Calculated properties

DFT-r2SCAN predicts that NbCu (#187) has a mean atomic volume of 15 Å^3/atom.

DFT-PBE gives MnCoPtNi (#47) (+4.5% biaxial strain in the (001) plane, other dimensions held) a net magnetic moment μ of 1.6 μ_B/atom.

PET-OMat-S (machine-learned potential) predicts that In6GaP5As2 (#107) (+1.6% biaxial strain in the (001) plane) has a strain energy of 4.479 meV per atom and a mean in-plane stress σ∥ (positive = tensile) of 2.011 GPa.

DFT (LDA) predicts that Cd2SnGeO6 (#146) (on the lattice of Zn2SnGeO6) (remark: doubtful: the result may have an error that comes from the set-up or the analysis) has an average distance from the Cd site to its first coordination shell of 2.151 Å.

DFT-PBE gives AlB2-type TaB2 (at 4 GPa) a volume change of -1.287 %.

DFT-PBEsol predicts that B20 MnSi (P213) (-0.75% biaxial strain in the (001) plane) has a mean density of states in a window of roughly ±0.2 eV centred on EF of 0.704 states/eV per atom, a DOS spin polarization near EF of -31.05 %, a highest spin moment of any atom of 0.870 μ_B, a strain energy of 1.853 meV per atom and a mean in-plane stress σ∥ (positive = tensile) of -3.611 GPa. When unstrained MnSi (B20, P213) is measured, the ordered moment is 0.4 μB (for Mn, approximate, helical ordered state).

DFT-PBE predicts that CrSnS4 (#65) has a formation energy per atom of -0.3 eV atom⁻¹.

DFT-PBE gives NbW2Mo (#6) (at 6 GPa) a mean atomic volume of 16 Å^3/atom.